Within r²SCAN, NbWCu2Al4 (C222) (C222 atomic arrangement) is found to have a ΔE_f of -0.11 eV atom⁻¹. MnFe2Co4Pd2 (P3m1) was studied in GGA-PBEsol, where its ΔE_f equals 0.13 eV atom⁻¹.